DFT results

We ran r2SCAN+rVV10 on a top La atom (originally bonded to 9 F) carrying 3 C2H5 (the surface has 3 F fewer) on (0001) surface of LaF3 (1.33 nm² cell) and found that its Bader charge of the La atom is 2.19 e, its summed ligand Bader charge is -1.81 e, its outward atomic displacement of La is 0.51 angstrom, its minimum La-surface bond length is 2.44 angstrom and its number of unbroken bonds between the La atom and the surface is 6.

We ran r2SCAN+rVV10 on a top La atom (originally bonded to 6 O) carrying 1 acac (the surface has 1 H on its O atoms) on pristine (0001) facet of h-La2O3 (1.20 nm² cell) and found that its Bader charge of the La atom is 2.08 e, its summed ligand Bader charge is -0.84 e, its outward atomic displacement of La is -0.03 angstrom, its minimum La-surface bond length is 2.31 angstrom and its number of unbroken bonds between the La atom and the surface is 6.

When a top La atom (originally bonded to 8 Cl) carrying 1 THF on (10-10) surface of LaCl3 (1.96 nm² cell) is calculated with r2SCAN+rVV10, the Bader charge of the La atom is 2.17 e, the summed ligand Bader charge is 0.06 e, the outward atomic displacement of La is 0.20 angstrom, the minimum La-surface bond length is 2.94 angstrom and the number of unbroken bonds between the La atom and the surface is 8.